DFT results

Compound & Space group & System & Method & Remark & Result \\
\hline
Bi2Sc6PS3 & C2/m & - & LDA (VWN) & - & density of states within about 0.4 eV of the Fermi level 0.461 states/eV per atom \\
ZnSnMg2O4 & Pmm2 & - & rVV10 & - & hole mass (harmonic mean over directions) 0.885 m_e; shear modulus (Hill average) 35.39 GPa; Young's modulus (Hill average) 92.60 GPa; Poisson's ratio (Hill average) 0.308; longitudinal speed of sound in a polycrystal 5.078 km/s \\
TiK2H6 & P-62m & - & HLE16 & - & hole mass (harmonic mean over directions) 3.444 m_e \\
Na2KSb & Fm-3m & - & DFT-r2SCAN & - & volume 29 Å³/atom \\
Ga2InLuN4 & I-4 & - & DFT-HSE06 & - & theoretical band gap 2.6 eV \\
AlBN2 & R3m & [0001] axis strained uniaxially by -0.75% & DFT-PBEsol & - & lowest optical phonon at the zone centre (negative if imaginary) 152.3 cm⁻¹; mean lattice thermal conductivity at 300 K 43.44 W/(m K); lattice thermal conductivity across the c axis at 300 K 47.34 W/(m K); mean lattice thermal conductivity at 300 K with a single isotope of each element 44.15 W/(m K) \\
PtCs2Cl2Br2 & Pmm2 & -2% (001) biaxial strain & HISS & - & volume 39 Å³/atom \\
Nb2CrTaV2C6 & C2 & - & DFT-r2SCAN & not the ground state; doubtful & energy of formation -0.5 eV/atom \\
Ge5Si3 & R3m & -1.2% uniaxial strain along [11-20] & DFT-HSE06 & - & theoretical band gap 0.9 eV \\
Ga4Mn & Im-3m & at p = 8 GPa & DFT-PBEsol & - & volume 16 Å³/atom \\
MnHgBeSe3 & Imm2 & cell parameters taken from BeHgCdSe3 & DFT-HSE06 & - & largest spin moment on one atom 4.573 μB \\
BiCoS & Pmn21 & +0.75% (010) biaxial strain & DFT-PBEsol & without LO-TO splitting & top optical phonon 336 cm-1 \\
Cd2Mg2CsP3 & P4mm & - & AK13 & - & mean electron mass 0.39 m_e \\
PbRb4P2 & R-3m & - & DFT-HSE06 & - & theoretical band gap 0.0 eV \\
Ag4SrBa3Se6 & Cm & - & OFR2 & - & energy of formation -1.3 eV/atom \\
In3Ir2Zr3 & P-62m & - & HISS & - & theoretical band gap 0.0 eV \\
PtPd3Ge4 & Pm & - & DFT-PBEsol & - & density of states within about 0.2 eV of the Fermi level 0.259 states/eV per atom; shear modulus (Hill average) 57.78 GPa; Young's modulus (Hill average) 153.6 GPa; Poisson's ratio (Hill average) 0.329; longitudinal speed of sound in a polycrystal 4.651 km/s; transverse speed of sound in a polycrystal 2.346 km/s \\
zinc cyanamide & R-3m & (11-20)-plane biaxial strain: -2.4%, cell clamped out of plane & PET-MAD-S 1.6 (machine-learned potential) & - & energy relative to the unstrained cell 13.86 meV/atom; mean in-plane stress, positive in tension -9.374 GPa \\
Ga2Ni3Mn & P-3m1 & +1.5% (0001) biaxial strain & DFT-r2SCAN & - & strain normal to the (0001) plane -0.818 % \\
IrCoV2La & Cmcm & - & DFT-r2SCAN & without LO-TO splitting & top optical phonon 333 cm-1 \\
ZrSSe & P3m1 & - & DFT (LDA) & - & energy of formation -1.5 eV/atom \\
Zn2SnSiBiAs3 & P1 & - & DFT-PBEsol & - & bulk modulus 59 GPa \\
Ba4PBr5 & Immm & - & DFT-PBEsol & - & elastic Debye temperature 163.1 K \\
LuAg3Br6 & R3 & - & rSCAN & - & theoretical smallest direct gap 2.521 eV \\